{"formula": "rutile GeO2", "sg": "P42/mnm", "case": "N on O's site, net spin 0 μB at charge +5 and 1 μB at charge +4, in a metastable form at charge +4", "xc": "HSE", "remark": "it has rearranged away from the named sites; the same atoms are lower as another defect; an unsure charge correction; from an extrapolated curve; such values missed their lab check", "relaxation energy (charge +4, from the geometry of charge +5) [eV]": 1.15, "Huang Rhys factor (charge +4, from the geometry of charge +5)": 25}